Calculated properties

| formula | system | theory | remark | result |
|---|---|---|---|---|
| perovskite cell of 8 SrTiO3 units with 4 of its strontium atoms replaced by barium | one quasi-random cell, (110) film at 0% biaxial strain, space group Cc, pseudocubic axes a ≤ b | PBEsol on r²SCAN+rVV10 geometries | not checked against measurements; for one orientation of the dopants | mean Sr Born charge Z* parallel to a 2.59 e; average Sr Born charge Z* parallel to b 2.59 e; avg. Sr Born effective charge (BEC, cc component) 2.58 e; mean Ba Born charge Z* parallel to a 2.77 e; average Ba Born charge Z* parallel to b 2.77 e; avg. Ba Born effective charge (BEC, cc component) 2.78 e |
| (Bi, Na) co-doped SrHfO3 perovskite (1 Bi and 1 Na on Sr sites per 8 f.u.) | most stable configuration found, fully relaxed, P1 symmetry, pseudocubic a ≤ b ≤ c | PBEsol on r²SCAN+rVV10 geometries | not checked against measurements; functionals give different space groups | mean Sr Born charge Z* parallel to a 2.49 e; average Sr Born charge Z* parallel to b 2.55 e; avg. Sr Born effective charge (BEC, cc component) 2.54 e; mean Bi Born charge Z* parallel to a 4.72 e; average Bi Born charge Z* parallel to b 3.92 e; avg. Bi Born effective charge (BEC, cc component) 4.22 e |